First-principles data

- low-density a-InGaZnO4 (ρ = 5.24 g/cm³), O atom (bonded to 2 Ga and 2 Zn at 1.89 to 2.10 Å), quenched sample no. 2, free of defects: HSE06 on r2SCAN geometries (remark: such values missed their lab check; a learned potential made the glass) C_Q (e²qQ/h) of ¹⁷O -3.17 MHz